Calculated properties

compound & space group & theory & result \\
\hline
CuAs2 & Pnnm & PBEsol & density of states within about 0.2 eV of the Fermi level 0.431 states/eV per atom \\
CdMg5Se6 & P3m1 & PBEsol & volume 26.5 Å³ per atom \\